Simulation summary

- C9H6S2 [P-1]: r2SCAN+rVV10 elastic tensor component C45 -0.9 GPa, elastic tensor component C46 0.5 GPa, elastic tensor component C56 0.9 GPa
- tetragonal Ir₂TiAl [P4/mmm]: r²SCAN elastic tensor component C11 462 GPa, elastic tensor component C12 108 GPa, elastic tensor component C13 182 GPa, elastic tensor component C33 359 GPa, elastic tensor component C44 116 GPa, elastic tensor component C66 103 GPa
- MgCu2-type TmPt₂: r²SCAN elastic tensor component C11 268 GPa, elastic tensor component C12 147 GPa, elastic tensor component C44 101 GPa
- tetragonal BaSrHfO₄ [I4mm]: r²SCAN elastic tensor component C11 258 GPa, elastic tensor component C12 53.1 GPa, elastic tensor component C13 71.2 GPa, elastic tensor component C33 218 GPa, elastic tensor component C44 39.3 GPa, elastic tensor component C66 65.7 GPa
- orthorhombic Sc₂AuSi₃ [Fmmm]: r²SCAN elastic tensor component C11 139 GPa, elastic tensor component C12 51.5 GPa, elastic tensor component C13 51.5 GPa, elastic tensor component C22 250 GPa, elastic tensor component C23 127 GPa, elastic tensor component C33 251 GPa
- orthorhombic CdSnO₃ (cadmium metastannate) [Pnma]: r²SCAN elastic tensor component C11 314 GPa, elastic tensor component C12 123 GPa, elastic tensor component C13 145 GPa, elastic tensor component C22 291 GPa, elastic tensor component C23 119 GPa, elastic tensor component C33 299 GPa
- monoclinic SmEr₃S₆ [P2₁/m]: r²SCAN elastic tensor component C46 0.4 GPa
- monoclinic Zn₂VO₃(PO₄) [Cm]: r²SCAN elastic tensor component C46 -17.7 GPa
- tetragonal ScCrPt₆ [P4/mmm]: r²SCAN elastic tensor component C11 320 GPa, elastic tensor component C12 184 GPa, elastic tensor component C13 172 GPa, elastic tensor component C33 327 GPa, elastic tensor component C44 110 GPa, elastic tensor component C66 123 GPa
- triclinic CsNa₂Li₄B₇O₁₄ [P-1]: r²SCAN elastic tensor component C11 132 GPa, elastic tensor component C12 30.8 GPa, elastic tensor component C13 43.1 GPa, elastic tensor component C22 75.6 GPa, elastic tensor component C23 42.9 GPa, elastic tensor component C33 101 GPa
- La3Pd2Sn3 [Cmcm]: r²SCAN elastic tensor component C44 34.1 GPa, elastic tensor component C55 40.1 GPa, elastic tensor component C66 35.7 GPa
- Y6P2Te3Se [C2/m]: r2SCAN+rVV10 elastic tensor component C46 -9.7 GPa
- Zr6GaAl [P-6m2]: r²SCAN elastic tensor component C11 156 GPa, elastic tensor component C12 89.1 GPa, elastic tensor component C13 61.4 GPa, elastic tensor component C33 186 GPa, elastic tensor component C44 55.0 GPa
- tetragonal Ti₄TaIr₅ [P4/mmm]: r²SCAN elastic tensor component C11 439 GPa, elastic tensor component C12 132 GPa, elastic tensor component C13 192 GPa, elastic tensor component C33 394 GPa, elastic tensor component C44 91.8 GPa, elastic tensor component C66 67.8 GPa
- monoclinic C₁₂H₁₅NO₅ [P2₁]: r2SCAN+rVV10 elastic tensor component C46 -1.0 GPa
- Ba2La4Bi3N2 [I4/mmm]: r2SCAN+rVV10 elastic tensor component C11 97.2 GPa, elastic tensor component C12 50.0 GPa, elastic tensor component C13 24.4 GPa, elastic tensor component C33 82.4 GPa, elastic tensor component C44 18.6 GPa, elastic tensor component C66 46.5 GPa